DFT results

Formula	Symmetry	Functional	ρλ product along the least favorable axis [×10⁻¹⁶ Ω m²]
AuSn2	I4/mcm	r2SCAN meta-GGA	12.4
Mg₃ZrIr₄	P4/mmm	r2SCAN meta-GGA	11.4